DFT results

With DFT-r2SCAN, we obtain for rhombohedral Ra2LaBiO6 (R3, No. 146) a volume of 19 Å^3/atom.
Calculations on orthorhombic CaAuSn (Imm2, No. 44) with DFT-r2SCAN yield a B_0 of 63 GPa.
Calculations on monoclinic Mn2(CO3)(SeO3) (Pc, No. 7) with r2SCAN+U yield an enthalpy of formation of -1.6 eV/atom.
Calculations on NbPSe3 (R-3) with DFT-r2SCAN yield an enthalpy of formation of -0.4 eV/atom.
With DFT-r2SCAN, we obtain for CoMn(CN)3 (P-1) a maximum atomic magnetic moment μ_max of 3.94 Bohr magnetons, a μ_0M of 0.11 T, a magnitude of the spin polarisation of the Fermi-level density of states of 12 % and an energy gain of the FM state over the most stable alternative spin configuration of -33 meV per magnetic atom.
Calculations on monoclinic V2P2O7 (C2/m, No. 12) with DFT-r2SCAN yield a mass per unit volume of 3.74 g/cc, a decomposition energy (negative if stable) of 71 meV per atom and an energy of cohesion of 5.68 eV/atom.
Calculations on orthorhombic InTeCl (Pnnm, No. 58) with DFT-HSE06 yield a calculated band gap of 2.6 eV.
Calculations on cubic PaPtGe (F-43m, No. 216) with DFT-r2SCAN yield a mass per unit volume of 12.16 g/cc, a decomposition energy (negative if stable) of 145 meV per atom, an energy of cohesion of 6.13 eV/atom and a Fermi-level density of states of 0.49 per eV per atom.